MACE-MPA-0+D3(BJ) (machine-learned potential) gives zinc-blende HgSe (F-43m) (+1.2% shear strain between [110] and [001]) a strain energy per atom of 0.243 meV per atom and a shear component of the stress tensor of 0.215 GPa.

PET-MAD-S 1.6 (machine-learned potential) gives orthorhombic GeSiCSn (I2_12_12_1) (+2% [010] uniaxial strain, lateral dimensions fixed) a strain energy per atom of 4.189 meV per atom and a uniaxial stress (+ tensile, − compressive) of 3.641 GPa.

MACE-MPA-0 (machine-learned potential) gives W (-0.5% [110] uniaxial strain) a strain energy per atom of 0.492 meV per atom and a uniaxial stress (+ tensile, − compressive) of -1.974 GPa.

PET-MAD-S 1.6 (machine-learned potential) predicts that tetragonal Ba6Bi3N2 (I4/mmm) (+2% [110] uniaxial strain) has a strain energy per atom of 2.191 meV per atom and a uniaxial stress (+ tensile, − compressive) of 0.919 GPa.

PET-OMat-S (machine-learned potential) gives CaAl2As2 (R-3m) (+1.8% shear strain between [1-100] and [11-20]) a strain energy per atom of 1.118 meV per atom and a shear component of the stress tensor of 0.846 GPa.

MACE-MPA-0 (machine-learned potential) gives rhombohedral TiNb3Co7Cu (R3m) (-3% [11-20] uniaxial strain) a strain energy per atom of 7.754 meV per atom and a uniaxial stress (+ tensile, − compressive) of -6.534 GPa.

HSE12 predicts that FeNi7B4 (Cmm2) (+1.5% shear strain between [001] and [010]) (remark: doubtful) has a strain energy per atom of 0.668 meV per atom and a shear component of the stress tensor of 1.613 GPa.

SevenNet-0 (machine-learned potential) gives CoCu4In (F-43m) (+0.8% biaxial strain in the (001) plane) a strain energy per atom of 0.560 meV per atom and a mean in-plane stress σ_∥ (positive = tensile) of 0.826 GPa.

CHGNet 0.3.0+D3(BJ) (machine-learned potential) gives monoclinic C6Br6 (P2_1/c) (biaxially strained by +0.75% in the (100) plane) (remark: doubtful: it relaxed to a cell whose proportions differ from the given one's by over 8%) a strain energy per atom of 0.090 meV per atom and a mean in-plane stress σ_∥ (positive = tensile) of 0.094 GPa.

MACE-MPA-0 (machine-learned potential) gives KPdF6 (R-3m) (-1.2% uniaxial strain along [1-100]) a strain energy per atom of 0.050 meV per atom and a uniaxial stress (+ tensile, − compressive) of -0.072 GPa.

rev-vdW-DF2 predicts that CdSnO2 (Pmn21) (+1.5% uniaxial strain along [010], other dimensions held) has a strain energy per atom of 0.230 meV per atom and a uniaxial stress (+ tensile, − compressive) of 0.569 GPa.

EAM (force field) gives D019 WCo3 (P63/mmc) (+2.4% biaxial strain in the (0001) plane) a strain energy per atom of 15.78 meV per atom and a mean in-plane stress σ_∥ (positive = tensile) of 8.155 GPa.

DFT (PBEsol) predicts that A15 Mo3Al (Pm-3n) (+0.75% biaxial strain in the (111) plane) has a strain energy per atom of 1.980 meV per atom and a mean in-plane stress σ_∥ (positive = tensile) of 3.001 GPa.

MS2 gives Hf3Si3N8 (R3) (+4.5% biaxial strain in the (0001) plane, other dimensions held) a strain energy per atom of 43.74 meV per atom and a mean in-plane stress σ_∥ (positive = tensile) of 12.82 GPa.

DFT (r2SCAN) predicts that cubic BeTe (F-43m) (+6.75% [110]/[001] shear strain) has a strain energy per atom of 16.85 meV per atom and a shear component of the stress tensor of 3.530 GPa.

DFT (r2SCAN) gives monoclinic BaTiS4 (C2/c) (biaxially strained by +1% in the (100) plane) a strain energy per atom of 1.193 meV per atom and a mean in-plane stress σ_∥ (positive = tensile) of 0.757 GPa.

r2SCAN+SOC predicts that La2SiO5 (C2/c) (+3% biaxial strain in the (001) plane, other dimensions held) has a strain energy per atom of 17.24 meV per atom and a mean in-plane stress σ_∥ (positive = tensile) of 5.669 GPa.

DFT (r2SCAN) gives monoclinic HfZrSn2S8 (C2/m) (biaxially strained by +2.4% in the (001) plane) a strain energy per atom of 8.141 meV per atom and a mean in-plane stress σ_∥ (positive = tensile) of 2.256 GPa.

DFT (PBEsol) predicts that rhombohedral In4AlP4Sb (R3m) (+1% [0001] uniaxial strain, lateral dimensions fixed) has a strain energy per atom of 0.934 meV per atom and a uniaxial stress (+ tensile, − compressive) of 1.175 GPa.

AM05 gives trigonal Cd4S2SeTe (P3m1) (-3% [0001] uniaxial strain) a strain energy per atom of 4.527 meV per atom and a uniaxial stress (+ tensile, − compressive) of -1.657 GPa.

PET-OMAD-S (machine-learned potential) gives orthorhombic Cu3Mo13 (Amm2) (+1.5% [100]/[001] shear strain) a strain energy per atom of 0.889 meV per atom and a shear component of the stress tensor of 1.277 GPa.

EAM (force field) predicts that tetragonal Fe3CoPd2Ni6 (P4mm) ((110) in-plane biaxial strain of +1.5%, no out-of-plane cell relaxation) has a strain energy per atom of 5.395 meV per atom and a mean in-plane stress σ_∥ (positive = tensile) of 4.648 GPa.

PET-MAD-S 1.6 (machine-learned potential) predicts that tetragonal ZrSeS (P-4m2) (+0.5% [100] uniaxial strain) has a strain energy per atom of 0.132 meV per atom and a uniaxial stress (+ tensile, − compressive) of 0.345 GPa.

EAM (force field) predicts that monoclinic Ta2WMo6 (C2/m) (+2% [001] uniaxial strain, lateral dimensions fixed) has a strain energy per atom of 7.889 meV per atom and a uniaxial stress (+ tensile, − compressive) of 7.679 GPa.